Calculated properties

rock-salt NbC [Fm-3m] by B3LYP -> magnetic moment 0.0 Bohr magnetons per atom
Sr₄Zn₃ [No. 166] by DFT-r2SCAN -> magnetic moment 0.0 Bohr magnetons per atom
Ba₆Pd₂I₃Cl [No. 12] by r2SCAN+rVV10 -> magnetic moment 0.0 Bohr magnetons per atom
SrY₂Ru [No. 123] by DFT-r2SCAN -> magnetic moment 0.0 Bohr magnetons per atom
lanthanum monoxide [No. 70] by r2SCAN+rVV10 -> magnetic moment 0.0 Bohr magnetons per atom
diyttrium carbide electride [No. 166] by vdW-DF2 -> magnetic moment 0.1 Bohr magnetons per atom
Sc₈CoCu₂ [No. 2] by DFT-r2SCAN -> magnetic moment 0.0 Bohr magnetons per atom
Y₄ZnPTe₂ [No. 10] by r2SCAN+rVV10 -> magnetic moment 0.0 Bohr magnetons per atom
Sr₃Ru(CN)₃ [No. 176] by DFT-r2SCAN -> magnetic moment 0.0 Bohr magnetons per atom
TlPu₃O₉ [No. 65] by DFT-r2SCAN -> magnetic moment 0.0 Bohr magnetons per atom
osmium hexafluoride [No. 62] by r2SCAN+rVV10 -> magnetic moment 0.0 Bohr magnetons per atom
Ba₄Pd₂In₃ [No. 12] by DFT-r2SCAN -> magnetic moment 0.0 Bohr magnetons per atom